Computed values

Within harmonic transition-state theory on optB88-vdW//rev-vdW-DF2, the reaction CO* → C* + O* on Mo(110) precovered with 10.7 F per nm² (1.12 nm² cell) (remark: the same calculation in rev-vdW-DF2 missed its lab check on clean surfaces' barriers; the layer has a lower arrangement that the search missed) is found to have a log10 of the backward rate constant in s⁻¹ (300 °C, per site at unit coverages) of -12.3. the reaction CuI* + Al* → AlI* + Cu* on Al-terminated θ-CuAl2(001) precovered with 15.7 Al per nm² (periodic surface cell of 1.46 square nanometres) was studied in harmonic transition-state theory on RPBE//rev-vdW-DF2 (remark: the surface itself rearranges; an adsorbed state may be short-lived; the barrier may be too low, as DFT didn't follow the whole path; DFT didn't follow the whole path), where its log10 of the backward rate constant in s⁻¹ (300 °C, per site at unit coverages) equals 6.0.